{"compound": "MnSnAl", "space_group": "P4₂/mmc", "method": "GGA-PBEsol", "electronic DOS in a window of about ±0.2 eV centered on the Fermi energy [states/eV per atom]": 0.679, "spin polarization near E_F [%]": -1.01, "modulus of rigidity (Hill average) [GPa]": 61.05, "Young's modulus (Voigt–Reuss–Hill average) [GPa]": 150.8, "stiffness matrix element C11 [GPa]": 194.2, "stiffness matrix element C12 [GPa]": 1.03}
{"compound": "Y2Ag2Ga", "space_group": "Cmmm", "method": "HSE06", "electronic DOS in a window of about ±0.2 eV centered on the Fermi energy [states/eV per atom]": 0.494, "modulus of rigidity (Hill average) [GPa]": 25.33, "Young's modulus (Voigt–Reuss–Hill average) [GPa]": 67.65, "ν_VRH": 0.335, "polycrystalline longitudinal sound velocity [km s⁻¹]": 3.871, "polycrystalline transverse sound velocity [km s⁻¹]": 1.928}
{"compound": "Ti₂Ru₃Al", "space_group": "P4/mmm", "system": "+1.2% equibiaxial strain in (001)", "method": "LDA", "remark": "doubtful", "electronic DOS in a window of about ±0.2 eV centered on the Fermi energy [states/eV per atom]": 0.461}
{"compound": "MgRh5", "space_group": "P-62m", "method": "LDA", "electronic DOS in a window of about ±0.2 eV centered on the Fermi energy [states/eV per atom]": 1.165}
{"compound": "Ir₃Au", "space_group": "R-3m", "method": "r²SCAN", "electronic DOS in a window of about ±0.2 eV centered on the Fermi energy [states/eV per atom]": 0.872, "mean Fermi velocity ⟨v_F⟩ [10⁵ m/s]": 5.495}
{"compound": "RhAsO₄", "space_group": "Cmmm", "system": "with the lattice vectors of RhSbO₄", "method": "r²SCAN", "electronic DOS in a window of about ±0.2 eV centered on the Fermi energy [states/eV per atom]": 0.221, "Drude plasma energy ħω_p averaged over directions [eV]": 1.506, "bulk resistivity × MFP, directional mean [10⁻¹⁶ Ω m²]": 54.78}
{"compound": "SrCo₂In₂", "space_group": "I4/mmm", "system": "with the lattice vectors of SrIr₂In₂", "method": "AM05", "electronic DOS in a window of about ±0.2 eV centered on the Fermi energy [states/eV per atom]": 1.396, "spin polarization near E_F [%]": -56.14, "maximum atom-resolved spin moment [μB]": 1.074}
{"compound": "AgSn₂Sb", "space_group": "R-3m", "method": "HSE06", "electronic DOS in a window of about ±0.2 eV centered on the Fermi energy [states/eV per atom]": 0.396, "mean Fermi velocity ⟨v_F⟩ [10⁵ m/s]": 10.23}
{"compound": "TaRu5", "space_group": "P-62m", "method": "WC", "electronic DOS in a window of about ±0.2 eV centered on the Fermi energy [states/eV per atom]": 1.042}
{"compound": "BaAg₂Ga₃", "space_group": "P6/mmm", "system": "with the lattice vectors of BaAg₂Sn₃", "method": "optB88-vdW", "electronic DOS in a window of about ±0.2 eV centered on the Fermi energy [states/eV per atom]": 0.573}
{"compound": "NiAs-type ScTe", "space_group": "P63/mmc", "system": "-1.5% uniaxial strain along [11-20]", "method": "r²SCAN+SOC", "electronic DOS in a window of about ±0.2 eV centered on the Fermi energy [states/eV per atom]": 0.765, "mean Fermi velocity ⟨v_F⟩ [10⁵ m/s]": 3.082, "strain energy [meV/atom]": 1.023, "uniaxial stress (+ tensile, − compressive) [GPa]": -1.028}
{"compound": "C3Si5", "space_group": "R3m", "method": "r²SCAN", "electronic DOS in a window of about ±0.2 eV centered on the Fermi energy [states/eV per atom]": 0.142}